crystal; space group; functional; elastic constant (C44) [GPa]; elastic constant (C55) [GPa]; elastic constant (C66) [GPa]
Er2Ni2In; No. 65; r2SCAN; 46.5; 54.3; 61.8